Q: What does r2SCAN+rVV10 give for a (102)-oriented orthorhombic SbAsS3 surface (space group Pnma, orthorhombic)?
A: The γ_surf is 0.3 J m⁻².

Task: estimate the r2SCAN meta-GGA result for a (001)-oriented orthorhombic CaNbO3 surface.
Answer: γ_surf 1.4 J m⁻²